Q: What does r2SCAN on HSE06 geometries give for a Pd dopant on a Si site in 4H-SiC (4H polytype, charge -2, spin 1, on the hexagonal site of Si, about C3v symmetry, nucleus: C with 4 Si at 1.87 to 1.91 Å, 4.8 Å from the atom with the most spin, mean of 3 alike) (remark: the ground state is unsure)?
A: The site spin magnetisation (Voronoi-cell integration) is 0.010 electrons.

Q: What does r2SCAN on HSE06 geometries give for a Lu dopant on a Hf site in ferroelectric orthorhombic HfO2 (charge 0, spin 1/2, about C1 symmetry, nucleus: Hf with 7 O at 2.03 to 2.21 Å, 2.18 Å from the atom with the most spin) (remark: a lower, rearranged state exists; the defect's images may have set the spin's place; the electron may be partly the host's own)?
A: The site spin magnetisation (Voronoi-cell integration) is -0.016 electrons.

Q: What does PBEsol on HSE06 geometries give for the Al-Y pair (Al_Zr–Y_Hf) in HfZrO4 (Pc) (polar orthorhombic phase, Hf and Zr in alternate (001) planes, charge -1, spin 1/2, about C1 symmetry, nucleus: Hf with 7 O at 2.01 to 2.29 Å, 3.22 Å from the atom with the most spin) (remark: this charge is never the stable one)?
A: The site spin magnetisation (Voronoi-cell integration) is -0.002 electrons.

Q: What does DD-PBE0 on HSE06 geometries give for Cd on Ga's site next to a vacancy of P in zinc-blende GaP (F-43m) (charge +1, spin 1/2, about Cs symmetry, nucleus: Ga with 4 P at 2.36 to 2.39 Å, 3.68 Å from the atom with the most spin, mean of 2 alike, the lower in isotropic coupling's size of 2 such) (remark: this charge is never the stable one)?
A: The site spin magnetisation (Voronoi-cell integration) is 0.007 electrons.

Task: estimate the PBEsol on HSE06 geometries result for the Sb-Zn pair (Sb_Sn–Zn_Sn) in rutile SnO2 (P42/mnm) (charge 0, spin 1/2, about Cs symmetry, nucleus: Sn with 6 O at 2.02 to 2.10 Å, 4.8 Å from the atom with the most spin, mean of 2 alike).
Answer: site spin magnetisation (Voronoi-cell integration) -0.001 electrons

Q: What does r2SCAN on HSE06 geometries give for the Hf-O pair (Hf_La–O_i) in A-type La2O3 (charge +2, spin 1/2, about C1 symmetry, nucleus: La with 8 O at 2.34 to 3.14 Å, 4.88 Å from the atom with the most spin)?
A: The site spin magnetisation (Voronoi-cell integration) is 0.003 electrons.

Q: What does HSE give for the Mg-Si pair (Mg_Al–Si_Al) in wurtzite AlN (P63mc) (charge +1, spin 1/2, about C1 symmetry, nucleus: Al with 4 N at 1.89 to 1.90 Å, 2.87 Å from the atom with the most spin)?
A: The site spin magnetisation (Voronoi-cell integration) is -0.004 electrons, the integrated s spin density inside the atomic PAW sphere is 0.001 electrons, the p contribution to the site's PAW-sphere spin magnetisation is -0.001 electrons and the d-projected spin magnetization within the atom's PAW sphere is -0.001 electrons.

Q: What does HSE give for a Cl dopant on an O site in C-type Y2O3 (charge 0, spin 1/2, about C1 symmetry, nucleus: Y with 6 O at 2.24 to 2.38 Å, 3.65 Å from the atom with the most spin)?
A: The site spin magnetisation (Voronoi-cell integration) is 0.112 electrons, the integrated s spin density inside the atomic PAW sphere is 0.004 electrons, the p contribution to the site's PAW-sphere spin magnetisation is 0.018 electrons, the d-projected spin magnetization within the atom's PAW sphere is 0.052 electrons and the Nf↑ − Nf↓ in the atom's PAW sphere is 0.004 electrons.

Task: estimate the HSE result for Ca in an interstitial position in diamond cubic Si (charge 0, spin 1, about C3v symmetry, nucleus: Si with 4 Si at 2.34 to 2.49 Å and 1 Ca at 2.82 Å, 2.82 Å from the atom with the most spin, mean of 3 alike) (remark: probably depends on the cell's size).
Answer: site spin magnetisation (Voronoi-cell integration) 0.051 electrons, p contribution to the site's PAW-sphere spin magnetisation 0.007 electrons and d-projected spin magnetization within the atom's PAW sphere 0.003 electrons

Q: What does r2SCAN on HSE06 geometries give for C on Si's site next to Ti on Si's site in β-Si3N4 (P63/m) (charge -3, spin 1/2, about C1 symmetry, nucleus: Ti with 4 N at 1.91 to 2.07 Å, part of the defect and with the most spin)?
A: The site spin magnetisation (Voronoi-cell integration) is 0.889 electrons.

Task: estimate the DD-PBE0 on HSE06 geometries result for the N-H pair (N_P–H_i) in zinc-blende InP (charge 0, spin 1/2, about C3v symmetry, nucleus: In with 1 H at 2.32 Å and 3 P at 2.55 Å, with the most spin).
Answer: site spin magnetisation (Voronoi-cell integration) 0.241 electrons

Q: What does DD-PBE0 on HSE06 geometries give for a Cr dopant on an Al site in corundum (Al2O3) (charge +2, spin 1/2, about C1 symmetry, nucleus: Al with 6 O at 1.82 to 2.05 Å, 2.84 Å from the atom with the most spin)?
A: The site spin magnetisation (Voronoi-cell integration) is 0.004 electrons.